{"compound": "TiZr3N", "space_group": "R-3m, #166", "system": "Se(N), 1-in-7 replacement", "method": "r²SCAN", "lattice constant a [Å]": 6.451, "lattice constant c [Å]": 7.909, "mean distance from the doped site to its 6 nearest neighbours [Å]": 2.521, "change in volume per atom [%]": 4.526}
{"compound": "Cu3Sr2O5", "space_group": "Cmmm, #65", "system": "Co(Cu) (site 1 of 2), 1-in-12 replacement", "method": "HSE06", "remark": "doubtful: the run may have ended in a false, metastable or unconverged electronic or spin state", "net spin moment of the cell [μB]": 8}
{"compound": "Ga3As2Sb", "space_group": "P-4m2, #115", "method": "HSE06", "calculated widest gap near the Fermi level [eV]": 0.783, "calculated gap between filled and empty levels [eV]": 0.783}
{"compound": "PdIrNb2Si2(010) surface", "space_group": "Pmc21, #26", "system": "22.0 Å thin film", "method": "HSE06", "calculated band gap [eV]": 0.0}
{"compound": "CoRu4Ta2Ti3", "space_group": "P4mm, #99", "method": "GGA-PBEsol", "elastic constant C33 [GPa]": 320.3, "elastic constant C44 [GPa]": 77.63, "Poisson's ratio (Hill average)": 0.348, "longitudinal speed of sound in a polycrystal [km/s]": 5.571, "transverse speed of sound in a polycrystal [km/s]": 2.687, "elastic Debye temperature [K]": 369.9}
{"compound": "LaScAl4", "space_group": "F-43m", "method": "SevenNet-0 (machine-learned potential)", "bulk modulus [GPa]": 78}
{"compound": "Nb2Mg2O7", "space_group": "C2/m, #12", "method": "GGA-PBEsol", "bulk modulus [GPa]": 107}
{"compound": "TiAgLiK2S4", "space_group": "P1, #1", "method": "r²SCAN", "onset of strong absorption (10 per μm) [eV]": 2.604, "reflectance at 589 nm [%]": 19.13, "refractive index at 589 nm": 2.508, "extinction coefficient at 589 nm": 0.315, "refractive index at 193 nm": 1.752, "extinction coefficient at 193 nm": 1.255}